DFT results

Compound, Symmetry, Case, Functional, Remark, Result
TiHf2S3Se3, P3m1, +2.4% biaxial strain in the (0001) plane, PBE+D3(BJ), -, E_strain 11.21 meV/atom; average in-plane stress (σ_xx + σ_yy)/2 (tensile > 0) 3.410 GPa
MgZnSi2N4, Pc, -1% biaxial strain in the (001) plane, PET-MAD-S 1.6+D3(BJ) (machine-learned potential), -, E_strain 2.264 meV/atom; average in-plane stress (σ_xx + σ_yy)/2 (tensile > 0) -3.472 GPa
GaIn2Lu, P4/mmm, +0.8% uniaxial strain along [100], DFT-PBEsol, doubtful, E_strain 0.181 meV/atom
ordered MoTiSi1.5Ge0.5, Pm, -0.5% biaxial strain in the (001) plane, PET-OMAD-S (machine-learned potential), -, E_strain 0.216 meV/atom; average in-plane stress (σ_xx + σ_yy)/2 (tensile > 0) -0.471 GPa
SnSi2Ge3, Cc, +1.5% biaxial strain in the (001) plane, DFT-PBE, -, E_strain 4.859 meV/atom; average in-plane stress (σ_xx + σ_yy)/2 (tensile > 0) 2.170 GPa
Cs2ZrF4Br2, P4/mmm, +1% uniaxial strain along [001], DFT-PBE, -, E_strain 0.107 meV/atom; σ_uniaxial (tensile > 0) 0.138 GPa
anatase-type zirconia, I41/amd, -3% biaxial strain in the (110) plane, DFT (LDA), -, E_strain 13.70 meV/atom; average in-plane stress (σ_xx + σ_yy)/2 (tensile > 0) -5.284 GPa
Yb2Ti2O7, Fd-3m, +3% biaxial strain in the (001) plane, PET-OMat-S+D3(BJ) (machine-learned potential), -, E_strain 24.32 meV/atom; average in-plane stress (σ_xx + σ_yy)/2 (tensile > 0) 10.98 GPa